First-principles data

With GGA-PBE, we obtain for O4 Ti1 W1 (#65) (under biaxial strain of -0.75% in the (001) plane) a volume of 11.0 Å³/atom. With GGA-PBE, we obtain for Cd4S3Te (Cm) (at 4 GPa) a volume of 26.4 Å³/atom. Calculations on Sr2RuSnO6 (I4/m) (+1.5% uniaxial strain along [110]) with GGA-PBE (remark: not the ground state) yield a volume of 13.3 Å³/atom. Calculations on Co5 Fe3 (#25) (under biaxial strain of +1.6% in the (010) plane) with GGA-PBEsol (remark: doubtful) yield a volume of 10.4 Å³/atom.